{"compound": "non-crystalline Ta16.9Ba6.2Ti5.5Ge3.9O67.4", "method": "r2SCAN+rVV10", "remark": "a learned potential made the glass", "harmonic heat capacity (500 K) [J/(g K)]": 0.398, "harmonic heat capacity (600 K) [J/(g K)]": 0.412}
{"compound": "non-crystalline Ge19.3Si14O66.7", "method": "r2SCAN+rVV10", "remark": "a learned potential made the glass", "harmonic heat capacity (100 K) [J/(g K)]": 0.234, "harmonic heat capacity (150 K) [J/(g K)]": 0.346, "harmonic heat capacity (200 K) [J/(g K)]": 0.436, "harmonic heat capacity (250 K) [J/(g K)]": 0.509, "harmonic heat capacity (300 K) [J/(g K)]": 0.569, "harmonic heat capacity (400 K) [J/(g K)]": 0.658}
{"compound": "amorphous Sb10Te90", "method": "r2SCAN+rVV10", "remark": "a learned potential made the glass", "harmonic heat capacity (100 K) [J/(g K)]": 0.169, "harmonic heat capacity (150 K) [J/(g K)]": 0.183, "harmonic heat capacity (200 K) [J/(g K)]": 0.189, "harmonic heat capacity (250 K) [J/(g K)]": 0.191, "harmonic heat capacity (300 K) [J/(g K)]": 0.193, "harmonic heat capacity (400 K) [J/(g K)]": 0.194}
{"compound": "non-crystalline germanium-tellurium-selenium (11 at.% Ge, 8 at.% Te and 81 at.% Se)", "method": "r2SCAN+rVV10", "remark": "a learned potential made the glass", "harmonic heat capacity (500 K) [J/(g K)]": 0.298, "harmonic heat capacity (600 K) [J/(g K)]": 0.300}
{"compound": "non-crystalline Al24.3Zr9.4Mg5.5O60.8", "method": "r2SCAN+rVV10", "remark": "a learned potential made the glass", "harmonic heat capacity (100 K) [J/(g K)]": 0.208, "harmonic heat capacity (150 K) [J/(g K)]": 0.353, "harmonic heat capacity (200 K) [J/(g K)]": 0.476, "harmonic heat capacity (250 K) [J/(g K)]": 0.574, "harmonic heat capacity (300 K) [J/(g K)]": 0.650, "harmonic heat capacity (400 K) [J/(g K)]": 0.752}
{"compound": "non-crystalline antimony-selenium (24 at.% Sb and 76 at.% Se)", "method": "r2SCAN+rVV10", "remark": "a learned potential made the glass", "harmonic heat capacity (500 K) [J/(g K)]": 0.276, "harmonic heat capacity (600 K) [J/(g K)]": 0.277}
{"compound": "non-crystalline Si33.6Sr7.9O25.8N32.8", "method": "r2SCAN+rVV10", "remark": "a learned potential made the glass", "harmonic heat capacity (500 K) [J/(g K)]": 0.794, "harmonic heat capacity (600 K) [J/(g K)]": 0.844}
{"compound": "non-crystalline Hf18.6Sr8.5La7.8Ba3.9O61.2", "method": "r2SCAN+rVV10", "remark": "a learned potential made the glass", "harmonic heat capacity (500 K) [J/(g K)]": 0.344, "harmonic heat capacity (600 K) [J/(g K)]": 0.353}